Calculated properties

scalar-relativistic Hartree-Fock run on isolated system of one neutral sodium atom and one neutral vanadium atom, energies in the center-of-mass system, collision at zero impact parameter, lowest state found (remark: not checked against measurements) finished: r_min at 1 eV = 2.370 Å, r_min at 3 eV = 1.892 Å, r_min at 10 eV = 1.450 Å, r_min at 30 eV = 1.168 Å, r_min at 100 eV = 0.874 Å, r_min at 300 eV = 0.609 Å
scalar-relativistic r2SCAN run on isolated system of one neutral lithium atom and one neutral selenium atom, energies in the center-of-mass system, collision at zero impact parameter, lowest state found (remark: not checked against measurements) finished: r_min at 1000 eV = 0.2794 Å, r_min at 3000 eV = 0.1656 Å
scalar-relativistic Hartree-Fock run on isolated system of one neutral beryllium atom and one neutral sulfur atom, energies in the center-of-mass system, collision at zero impact parameter, lowest state found (remark: not checked against measurements) finished: r_min at 1 eV = 1.397 Å, r_min at 3 eV = 1.318 Å, r_min at 10 eV = 1.161 Å, r_min at 30 eV = 0.939 Å, r_min at 100 eV = 0.638 Å, r_min at 300 eV = 0.4343 Å
scalar-relativistic ωB97M-V run on an isolated pair of neutral Cl and Au atoms, lowest electronic state found, head-on collision, by centre-of-mass energy (remark: not checked against measurements) finished: r_min at 1 eV = 1.744 Å, r_min at 3 eV = 1.674 Å, r_min at 10 eV = 1.527 Å, r_min at 30 eV = 1.327 Å, r_min at 100 eV = 1.070 Å, r_min at 300 eV = 0.843 Å
scalar-relativistic CCSD(T) run on isolated system of one neutral manganese atom and one neutral molybdenum atom, energies in the center-of-mass system, collision at zero impact parameter, lowest state found (remark: not checked against measurements; less sure, as one determinant describes the pair poorly) finished: r_min at 1 eV = 1.765 Å, r_min at 3 eV = 1.551 Å
scalar-relativistic PBE0 run on an isolated pair of neutral O atoms, lowest electronic state found, head-on collision, by centre-of-mass energy (remark: not checked against measurements) finished: r_min at 3000 eV = 0.1376 Å
scalar-relativistic MP2 run on isolated system of one neutral helium atom and one neutral silver atom, energies in the center-of-mass system, collision at zero impact parameter, lowest state found (remark: not checked against measurements) finished: r_min at 1 eV = 1.752 Å, r_min at 3 eV = 1.413 Å, r_min at 10 eV = 1.122 Å, r_min at 30 eV = 0.881 Å, r_min at 100 eV = 0.632 Å, r_min at 300 eV = 0.4437 Å
scalar-relativistic ωB97M-V run on an isolated pair of neutral Au and Tl atoms, lowest electronic state found, head-on collision, by centre-of-mass energy (remark: not checked against measurements) finished: r_min at 300 eV = 1.061 Å, r_min at 1000 eV = 0.803 Å, r_min at 3000 eV = 0.602 Å
scalar-relativistic LDA run on isolated system of one neutral rhodium atom and one neutral tungsten atom, energies in the center-of-mass system, collision at zero impact parameter, lowest state found (remark: not checked against measurements; lacks spin-orbit coupling, which matters here) finished: r_min at 1 eV = 1.632 Å, r_min at 3 eV = 1.594 Å, r_min at 10 eV = 1.503 Å, r_min at 30 eV = 1.360 Å, r_min at 100 eV = 1.153 Å
scalar-relativistic LDA run on isolated system of one neutral nitrogen atom and one neutral barium atom, energies in the center-of-mass system, collision at zero impact parameter, lowest state found (remark: not checked against measurements) finished: r_min at 1000 eV = 0.4586 Å, r_min at 3000 eV = 0.2958 Å
scalar-relativistic Hartree-Fock run on isolated system of one neutral cobalt atom and one neutral bismuth atom, energies in the center-of-mass system, collision at zero impact parameter, lowest state found (remark: not checked against measurements) finished: r_min at 1000 eV = 0.668 Å, r_min at 3000 eV = 0.4891 Å
scalar-relativistic CCSD(T) run on isolated system of one neutral rubidium atom and one neutral tungsten atom, energies in the center-of-mass system, collision at zero impact parameter, lowest state found (remark: not checked against measurements) finished: r_min at 300 eV = 0.939 Å, r_min at 1000 eV = 0.691 Å
scalar-relativistic r2SCAN run on isolated system of one neutral carbon atom and one neutral indium atom, energies in the center-of-mass system, collision at zero impact parameter, lowest state found (remark: not checked against measurements) finished: r_min at 1 eV = 1.602 Å, r_min at 3 eV = 1.507 Å, r_min at 10 eV = 1.327 Å, r_min at 30 eV = 1.104 Å, r_min at 100 eV = 0.841 Å, r_min at 300 eV = 0.630 Å
scalar-relativistic PBE0 run on isolated system of one neutral boron atom and one neutral krypton atom, energies in the center-of-mass system, collision at zero impact parameter, lowest state found (remark: not checked against measurements) finished: r_min at 1000 eV = 0.3645 Å, r_min at 3000 eV = 0.2177 Å
scalar-relativistic PBE0 run on an isolated pair of neutral Na and Re atoms, lowest electronic state found, head-on collision, by centre-of-mass energy (remark: not checked against measurements; lacks spin-orbit coupling, which matters here) finished: r_min at 1 eV = 2.185 Å, r_min at 3 eV = 1.924 Å, r_min at 10 eV = 1.576 Å, r_min at 30 eV = 1.285 Å, r_min at 100 eV = 0.992 Å
scalar-relativistic r2SCAN run on an isolated pair of neutral Mo and Re atoms, lowest electronic state found, head-on collision, by centre-of-mass energy (remark: not checked against measurements; lacks spin-orbit coupling, which matters here) finished: r_min at 1 eV = 1.687 Å, r_min at 3 eV = 1.635 Å, r_min at 10 eV = 1.520 Å, r_min at 30 eV = 1.364 Å, r_min at 100 eV = 1.151 Å
scalar-relativistic CCSD(T) run on isolated system of one neutral silicon atom and one neutral gallium atom, energies in the center-of-mass system, collision at zero impact parameter, lowest state found (remark: not checked against measurements) finished: r_min at 3000 eV = 0.3152 Å
scalar-relativistic PBE0 run on isolated system of one neutral yttrium atom and one neutral lutetium atom, energies in the center-of-mass system, collision at zero impact parameter, lowest state found (remark: not checked against measurements) finished: r_min at 1 eV = 2.163 Å, r_min at 3 eV = 1.977 Å, r_min at 10 eV = 1.727 Å, r_min at 30 eV = 1.463 Å, r_min at 100 eV = 1.176 Å, r_min at 300 eV = 0.931 Å
scalar-relativistic CCSD(T) run on an isolated pair of neutral Ti and Co atoms, lowest electronic state found, head-on collision, by centre-of-mass energy (remark: not checked against measurements; less sure, as one determinant describes the pair poorly) finished: r_min at 1 eV = 1.463 Å, r_min at 3 eV = 1.390 Å, r_min at 10 eV = 1.262 Å
scalar-relativistic LDA run on an isolated pair of neutral Sb and Lu atoms, lowest electronic state found, head-on collision, by centre-of-mass energy (remark: not checked against measurements) finished: r_min at 1000 eV = 0.733 Å, r_min at 3000 eV = 0.540 Å
scalar-relativistic CCSD(T) run on isolated system of one neutral helium atom and one neutral cadmium atom, energies in the center-of-mass system, collision at zero impact parameter, lowest state found (remark: not checked against measurements) finished: r_min at 1000 eV = 0.2785 Å, r_min at 3000 eV = 0.157 Å
scalar-relativistic Hartree-Fock run on isolated system of one neutral beryllium atom and one neutral cobalt atom, energies in the center-of-mass system, collision at zero impact parameter, lowest state found (remark: not checked against measurements) finished: r_min at 10 eV = 1.216 Å, r_min at 30 eV = 0.909 Å, r_min at 100 eV = 0.659 Å, r_min at 300 eV = 0.4641 Å, r_min at 1000 eV = 0.2899 Å, r_min at 3000 eV = 0.1751 Å
scalar-relativistic CCSD(T) run on isolated system of one neutral nitrogen atom and one neutral palladium atom, energies in the center-of-mass system, collision at zero impact parameter, lowest state found (remark: not checked against measurements) finished: r_min at 1 eV = 1.426 Å, r_min at 3 eV = 1.354 Å, r_min at 10 eV = 1.214 Å, r_min at 30 eV = 1.034 Å, r_min at 100 eV = 0.818 Å, r_min at 300 eV = 0.632 Å
scalar-relativistic r2SCAN run on isolated system of one neutral chromium atom and one neutral palladium atom, energies in the center-of-mass system, collision at zero impact parameter, lowest state found (remark: not checked against measurements) finished: r_min at 1 eV = 1.766 Å, r_min at 3 eV = 1.668 Å, r_min at 10 eV = 1.492 Å, r_min at 30 eV = 1.276 Å, r_min at 100 eV = 1.028 Å, r_min at 300 eV = 0.808 Å